Simulation summary

Compound; Space group; Functional; Result; measured
tetragonal perovskite KNbO₃; -; r²SCAN shifted to the HSE06 gap; "RI at 589 nm (polarization ⊥ c) 2.30; n_c(589 nm) 2.17"; "KNbO3 (Amm2): refractive index = 2.1683 (single crystal, at 633 nm, along c); KNbO3 (perovskite, Amm2): refractive index = 2.33 (single crystal, at 514 nm, in the basal plane, 298 K)"
ScIrF₆; #148; r²SCAN shifted to the HSE06 gap; "RI at 589 nm (polarization ⊥ c) 1.64; n_c(589 nm) 1.66"; -
Li₃SbO₄; #13; r²SCAN shifted to the HSE06 gap; "refractive index n_a at 589 nm 1.79; RI at 589 nm (along b) 1.82; n(589 nm, E ⊥ ab) 1.83"; -
Cs₂Np₂(PO₄)F₇; #14; r²SCAN shifted to the HSE06 gap; "principal refractive index at 589 nm (axis inclined 32° to c) 1.65; RI at 589 nm (along b) 1.66; real part of the refractive index at 589 nm with the electric field 54° off the a axis 1.67"; -
BaC2; C2/c; r²SCAN shifted to the HSE06 gap; "real part of the refractive index at 589 nm with the electric field 5° off the a axis 1.82; refractive index approximately perpendicular to (001) at a wavelength of 589 nm 1.92; RI at 589 nm (along b) 1.96"; -
Rb₂UI₅Cl; #107; r²SCAN+U shifted to the HSE06 gap; "RI at 589 nm (polarization ⊥ c) 1.95; n_c(589 nm) 1.89"; -
CaMg14TiO16; P4/mmm; r²SCAN+U shifted to the HSE06 gap; "RI at 589 nm (polarization ⊥ c) 1.79; n_c(589 nm) 1.81"; -
Sr₂Ca₂BiSbO; #107; r²SCAN shifted to the HSE06 gap + spin-orbit coupling; "RI at 589 nm (polarization ⊥ c) 3.28; n_c(589 nm) 3.32"; -
SbPoCl; #186; r²SCAN+rVV10 shifted to the HSE06 gap; "RI at 589 nm (polarization ⊥ c) 4.85; n_c(589 nm) 3.71"; -
Ba₄ZrOs₃O₁₂; #166; r²SCAN shifted to the HSE06 gap; "RI at 589 nm (polarization ⊥ c) 1.89; n_c(589 nm) 2.15"; -
MgZnS₂; #160; r²SCAN shifted to the HSE06 gap; "RI at 589 nm (polarization ⊥ c) 2.20; n_c(589 nm) 2.18"; -
LiTl₂CrCl₆; #164; r²SCAN+U+rVV10 shifted to the HSE06 gap; "RI at 589 nm (polarization ⊥ c) 2.05; n_c(589 nm) 2.02"; -
Rb₂UO₂S₂; #12; r²SCAN shifted to the HSE06 gap + spin-orbit coupling; "real part of the refractive index at 589 nm with the electric field 18° off the a axis 1.94; principal refractive index at 589 nm (axis inclined 12° to c) 2.16; RI at 589 nm (along b) 2.50"; -
Sr₂CdSnCl₈; #10; r²SCAN+rVV10 shifted to the HSE06 gap; "real part of the refractive index at 589 nm with the electric field 43° off the a axis 1.83; principal refractive index at 589 nm (axis inclined 43° to c) 1.86; RI at 589 nm (along b) 1.90"; -
CaVMoO₆; #9; r²SCAN+U shifted to the HSE06 gap; "principal refractive index at 589 nm (axis inclined 9° to c) 2.04; refractive index n for 589 nm light polarised nearly normal to the b–c plane 2.35; RI at 589 nm (along b) 2.39"; -
Ag3ReBr2F6; C2/m; r²SCAN shifted to the HSE06 gap; "principal refractive index at 589 nm (axis inclined 34° to c) 1.90; real part of the refractive index at 589 nm with the electric field 35° off the a axis 2.16; RI at 589 nm (along b) 2.34"; -
Tl₂Sc₂NpS₆; #12; r²SCAN+rVV10 shifted to the HSE06 gap; "n_c(589 nm) 2.72; refractive index n at 589 nm for polarisation normal to (100) 2.79; RI at 589 nm (along b) 2.81"; -
C₁₂H₂₄Si₃; #43; r²SCAN+rVV10 shifted to the HSE06 gap; "refractive index n_a at 589 nm 1.66; RI at 589 nm (along b) 1.61; n_c(589 nm) 1.63"; -
CaPb2SnBr8; P2/m; r²SCAN+rVV10 shifted to the HSE06 gap; "principal refractive index at 589 nm (axis inclined 39° to c) 2.23; RI at 589 nm (along b) 2.26; real part of the refractive index at 589 nm with the electric field 38° off the a axis 2.27"; -
SrPuO2I; P21/m; r²SCAN+rVV10 shifted to the HSE06 gap; "refractive index n for 589 nm light polarised nearly normal to the b–c plane 1.99; principal refractive index at 589 nm (axis inclined 5° to c) 2.03; RI at 589 nm (along b) 2.08"; -
SrSi7P10; P1; r²SCAN shifted to the HSE06 gap; "refractive index n for 589 nm light polarised nearly normal to the b–c plane 3.52; refractive index n at 53° from [010] (λ = 589 nm) 3.65; principal refractive index at 589 nm (axis inclined 36° to c) 3.70"; -
TbMn₂O₅; #55; r²SCAN+U shifted to the HSE06 gap; "refractive index n_a at 589 nm 2.24; RI at 589 nm (along b) 2.39; n_c(589 nm) 2.43"; -
C₈H₈BrNO; #2; r²SCAN+rVV10 shifted to the HSE06 gap; "refractive index n at 35° from [010] (λ = 589 nm) 1.59; real part of the refractive index at 589 nm with the electric field 55° off the a axis 1.81; principal refractive index at 589 nm (axis inclined 34° to c) 2.17"; -
Fe6O7F5; P1; r²SCAN+U shifted to the HSE06 gap; "real part of the refractive index at 589 nm with the electric field 43° off the a axis 2.19; refractive index n at 44° from [010] (λ = 589 nm) 2.82; principal refractive index at 589 nm (axis inclined 6° to c) 3.10"; -